DFT results

Within DFT-r2SCAN, Ta2Te [C2/m] is found to have a Re εr at 633 nm wavelength of 3.2 and a dielectric loss factor ε″ at 633 nm wavelength of 20.
Within r²SCAN+rVV10, MoTe2 [C2/m] is found to have a Re εr at 633 nm wavelength of 16 and a dielectric loss factor ε″ at 633 nm wavelength of 9.6.
CaPd2Ag4 [I4/mmm] was studied in DFT-r2SCAN, where its Re εr at 633 nm wavelength equals -8.5 and its dielectric loss factor ε″ at 633 nm wavelength equals 12.
Within DFT-r2SCAN, SrCaLa2Rh [P4/mmm] is found to have a Re εr at 633 nm wavelength of -2.4 and a dielectric loss factor ε″ at 633 nm wavelength of 15.
Within DFT-r2SCAN, Ti2PdPt [Cmmm] is found to have a Re εr at 633 nm wavelength of -5.4 and a dielectric loss factor ε″ at 633 nm wavelength of 19.
Within DFT-r2SCAN, ScGa [Cmmm] is found to have a Re εr at 633 nm wavelength of 7.0 and a dielectric loss factor ε″ at 633 nm wavelength of 18.
YInAl2 [P4/mmm] was studied in DFT-r2SCAN, where its Re εr at 633 nm wavelength equals 3.2 and its dielectric loss factor ε″ at 633 nm wavelength equals 42.
Within DFT-r2SCAN, Ba4Pt3Ge [Pmm2] is found to have a Re εr at 633 nm wavelength of 5.8 and a dielectric loss factor ε″ at 633 nm wavelength of 11.
Zr2CuGa3 [Cm] was studied in DFT-r2SCAN, where its Re εr at 633 nm wavelength equals 6.0 and its dielectric loss factor ε″ at 633 nm wavelength equals 19.
CsCl-type RhGa was studied in DFT-r2SCAN, where its Re εr at 633 nm wavelength equals 5.4 and its dielectric loss factor ε″ at 633 nm wavelength equals 13.
BaSr2Ag2 [P4/mbm] was studied in DFT-r2SCAN, where its Re εr at 633 nm wavelength equals -6.3 and its dielectric loss factor ε″ at 633 nm wavelength equals 13.
Within DFT-r2SCAN, Mg2NiIrGe2 [Ibam] is found to have a Re εr at 633 nm wavelength of 0.34 and a dielectric loss factor ε″ at 633 nm wavelength of 14.
MoRu3P2 [Pmc21] was studied in DFT-r2SCAN, where its Re εr at 633 nm wavelength equals 9.2 and its dielectric loss factor ε″ at 633 nm wavelength equals 35.
Mg3Pd5 [Cmmm] was studied in DFT-r2SCAN, where its Re εr at 633 nm wavelength equals -10 and its dielectric loss factor ε″ at 633 nm wavelength equals 21.
Within DFT-r2SCAN, Fe5Pt [Cmmm] is found to have a Re εr at 633 nm wavelength of -5.5 and a dielectric loss factor ε″ at 633 nm wavelength of 20.
Within DFT-r2SCAN, La2IrAgZn4 [Amm2] is found to have a Re εr at 633 nm wavelength of -3.7 and a dielectric loss factor ε″ at 633 nm wavelength of 19.